Simulation summary

Formula & Case & Method & Remark & Result \\
\hline
the gas-phase dissociative ionization e⁻ + CuCl(C2Me2) → CuCl + MeC≡CMe⁺ + 2 e⁻ & C2Me2: 2-butyne & ωB97M-V//ωB97X-D3(BJ) & not checked against measurements & thermochemical threshold energy at 0 K 10.91 eV \\
bare TiN(100) & F atom (in C4F6; bonded to C, and to Ti of the surface; one of 2 alike) of reacted octafluorocyclobutane (split into C4F6 (on Ti) and 2 × F (on Ti)), coverage 0.86 per nm² & RPBE ΔSCF on r2SCAN+rVV10 geometries & its lab check passed, but had no case like this; other products may be lower & core-level F 1s binding energy (from the Fermi level, calibrated to one measured line) 688.32 eV \\